Computed values

Co substituting for Ni at the Σ3 (111)[1-10] symmetric tilt grain boundary in CsCl-type NiAl (3.52 solute atoms per nm²) was studied in PBEsol (remark: the functionals differ on the solute's moment), where its magnetic moment of the Co solute equals 0.00 μB.